Computed values

volume diffusion of Zr in fcc Cu | DFT (r2SCAN) (remark: this method missed its lab check) | energy of the substitutional Zr above the most stable state of Zr there: 0.00 eV | energy of the pair of substitutional Zr and a vacancy on Cu sites above the most stable state of Zr there: 0.86 eV